DFT results

an α-In2Se3-type monolayer of AlGaTe3 (Te-Al-Te-Ga-Te from the bottom), the polar form is the one with its fourfold metal below, in the reversed form with its fourfold metal above, on the polar form's lattice | r²SCAN+rVV10 (remark: not checked against measurements; the polar form is unstable) | V(top vacuum) − V(bottom vacuum) 1.267 V
monolayer GaSe-type AlSe on a polar monolayer of CuInP2Se6, √3×√3 on 1×1 cells, rotated by 30°, the polar layer strained to fit, the polar layer's dipole away from GaSe-type AlSe, which lies on its side without the Cu | HSE06-D3(BJ) on r²SCAN+rVV10 geometries (remark: not checked against measurements) | V(top vacuum) − V(bottom vacuum) -0.343 V
bilayer heterojunction with a SnS₂ top layer and a polar CuGaP₂Se₆ bottom layer, cells: √3×√3 on 1×1, rotation: 30°, strained to fit: polar layer, its dipole: toward SnS₂, its contact side: with Cu | optB86b-vdW (remark: not checked against measurements) | V(top vacuum) − V(bottom vacuum) 0.036 V
bilayer heterojunction with a ZrSe₂ top layer and a polar CuBiP₂Se₆ bottom layer, √3×√3 supercell stacked on 1×1 with a 30° rotation, lattice mismatch taken up by the polar layer, whose dipole points away from the ZrSe₂ on its side without Cu | rev-vdW-DF2 (remark: not checked against measurements) | V(top vacuum) − V(bottom vacuum) -0.462 V